DFT results

According to r²SCAN, glassy Ge0.41Sb0.13Te0.25S0.21 (remark: a learned potential made the glass) has a DC dielectric constant of 26.2. At the r²SCAN level, glassy HfAlOxNy (Hf:Al = 75:25, O:N = 90:10) (remark: a learned potential made the glass) shows a DC dielectric constant of 17.5. At the r2SCAN+rVV10 level, amorphous Si68Al23B9 oxide (remark: a learned potential made the glass) shows a mass density ρm of 2.306 g/cm3, an elastic modulus of 69.7 GPa, an average cation coordination of 3.93, an average bond length d_avg of 1.632 Å and a per-atom formation energy of -2.94 eV/atom. At the r²SCAN level, non-crystalline Fe0.77Cr0.05P0.18 (remark: a learned potential made the glass) shows a mass density ρm of 7.093 g/cm3, a mean coordination number (MCN) of 12.3, an average bond length d_avg of 2.574 Å and a per-atom formation energy of -0.0674 eV/atom. According to r2SCAN with HSE06's shift, glassy Hf0.5La0.24Sr0.2Nb0.06O1.71 (remark: a learned potential made the glass) has a calculated Tauc gap of 4.87 eV and a n at 633 nm of 2.002. According to r2SCAN with HSE06's shift, glassy SiZrOxNy (Si:Zr = 90:10, O:N = 58:42) (remark: a learned potential made the glass) has a calculated Tauc gap of 4.00 eV and a n at 633 nm of 1.798. According to r2SCAN+rVV10, glassy LaHfBaOxNy (La:Hf:Ba = 49:26:25, O:N = 87:13) (remark: a learned potential made the glass) has a mass density ρm of 6.647 g/cm3, an elastic modulus of 70.7 GPa, an average cation coordination of 6.03, an average bond length d_avg of 2.451 Å and a per-atom formation energy of -3.26 eV/atom. According to r²SCAN, Al–Mg–La–O glass (29.4 at.% Al, 10.1 at.% Mg, 2.5 at.% La and 58 at.% O) (remark: a learned potential made the glass) has a DC dielectric constant of 9.54. At the r²SCAN level, glassy Zr0.58Mg0.42O1.58 (remark: a learned potential made the glass) shows a DC dielectric constant of 18.7. At the r2SCAN with HSE06's shift level, amorphous Ge15Te50S35 (remark: a learned potential made the glass) shows a n at 1550 nm of 3.528. At the r2SCAN+rVV10 level, glassy YMgHfLaOxNy (Y:Mg:Hf:La = 37:31:26:6, O:N = 66:34) (remark: a learned potential made the glass) shows a mass density ρm of 6.006 g/cm3, an elastic modulus of 118 GPa, an average cation coordination of 5.35, an average bond length d_avg of 2.210 Å and a per-atom formation energy of -2.78 eV/atom. According to r2SCAN+rVV10, amorphous In84Sn16 oxide (remark: a learned potential made the glass) has a mass density ρm of 6.866 g/cm3, an elastic modulus of 116 GPa, an average cation coordination of 5.75, an average bond length d_avg of 2.153 Å and a per-atom formation energy of -1.78 eV/atom. According to r2SCAN+rVV10, glassy HfYOxNy (Hf:Y = 67:33, O:N = 72:28) (remark: a learned potential made the glass) has a mass density ρm of 8.165 g/cm3, an elastic modulus of 137 GPa, an average cation coordination of 5.99, an average bond length d_avg of 2.186 Å and a per-atom formation energy of -3.17 eV/atom. According to r2SCAN+rVV10, glassy HfAlLaOxNy (Hf:Al:La = 76:18:6, O:N = 76:24) (remark: a learned potential made the glass) has a mass density ρm of 8.595 g/cm3, an elastic modulus of 159 GPa, an average cation coordination of 5.85, an average bond length d_avg of 2.106 Å and a per-atom formation energy of -3.13 eV/atom. According to r²SCAN, glassy Al0.54Ti0.46O1.73 (remark: a learned potential made the glass) has a DC dielectric constant of 16.2. According to r2SCAN+D3, amorphous As17Ge6Se64.7S12.3 (remark: a learned potential made the glass) has a ΔE_form of -0.0258 eV/atom. According to r²SCAN, glassy BSiOxNy (B:Si = 70:30, O:N = 75:25) (remark: a learned potential made the glass) has a DC dielectric constant of 4.19. At the r2SCAN+rVV10 level, glassy In0.82Sn0.1W0.08O1.67 (remark: a learned potential made the glass) shows a mass density ρm of 6.894 g/cm3, an elastic modulus of 103 GPa, an average cation coordination of 5.74, an average bond length d_avg of 2.132 Å and a per-atom formation energy of -1.83 eV/atom. At the r²SCAN level, non-crystalline Ni0.78Hf0.22 (remark: a learned potential made the glass) shows a mass density ρm of 11.17 g/cm3, a mean coordination number (MCN) of 12.0, an average bond length d_avg of 2.597 Å and a per-atom formation energy of -0.281 eV/atom. According to r2SCAN with HSE06's shift, glassy Bi0.45Hf0.06Si0.05Te0.44O1.775 (remark: a learned potential made the glass) has a calculated Tauc gap of 3.55 eV and a n at 633 nm of 2.244. According to r2SCAN+D3, glassy As0.06Sb0.21Te0.321Se0.409 (remark: a learned potential made the glass) has a ΔE_form of -0.0418 eV/atom. At the r2SCAN+rVV10 level, glassy Si0.58C0.19O0.07H0.16 (ρ = 2.292 g/cm³) (remark: a learned potential made the glass) shows an elastic modulus of 118 GPa, an average bond length d_avg of 2.083 Å, a per-atom formation energy of -0.126 eV/atom and a pressure P of -2.0 GPa. According to r²SCAN, glassy HfOxNy (O:N = 65:35) (remark: a learned potential made the glass) has a DC dielectric constant of 23.2. At the r2SCAN+rVV10 level, glassy Si0.82Ca0.18O1.82 (remark: a learned potential made the glass) shows a mass density ρm of 2.428 g/cm3, an elastic modulus of 69.2 GPa, an average cation coordination of 4.29, an average bond length d_avg of 1.792 Å and a per-atom formation energy of -3.04 eV/atom.